{"compound": "AlCsSe₂", "space_group": "C2/c, monoclinic", "method": "PBEsol", "B_0 [GPa]": 15}
{"compound": "ordered Ni₅Al₀.₅Ga₀.₅As", "space_group": "I4/mmm, tetragonal", "method": "MACE-MPA-0 (machine-learned potential)", "B_0 [GPa]": 166}
{"compound": "AlSc₅N₆", "space_group": "Cmmm, orthorhombic", "method": "PET-OMAD-S (machine-learned potential)", "B_0 [GPa]": 205}
{"compound": "GaPd₃", "space_group": "P6₃/mmc, hexagonal", "method": "PET-MAD-S 1.6 (machine-learned potential)", "B_0 [GPa]": 152}
{"compound": "SnAu₂Sb₂", "space_group": "R3̄m, rhombohedral", "method": "PBEsol", "B_0 [GPa]": 85}
{"compound": "Ga₉Ca₂Sr", "space_group": "R3̄m, rhombohedral", "method": "PBEsol", "B_0 [GPa]": 53}
{"compound": "Pd₃La₃Ge", "space_group": "Imm2, orthorhombic", "method": "SevenNet-l3i5 (machine-learned potential)", "B_0 [GPa]": 66}
{"compound": "AlCo₂Zr", "space_group": "Pm3̄m, cubic", "method": "r²SCAN", "B_0 [GPa]": 151}
{"compound": "Sr5N2S2", "space_group": "C2/m", "method": "PET-OMAD-S (machine-learned potential)", "B_0 [GPa]": 50}
{"compound": "In₄V", "space_group": "Im3̄m, cubic", "method": "MACE-MPA-0 (machine-learned potential)", "B_0 [GPa]": 54}
{"compound": "ZnPtSr", "space_group": "P6̄2m, hexagonal", "method": "PBEsol", "B_0 [GPa]": 72}
{"compound": "ordered InTa₀.₅Nb₀.₅N₂", "space_group": "P6̄m2, hexagonal", "method": "PET-OMAD-S (machine-learned potential)", "B_0 [GPa]": 254}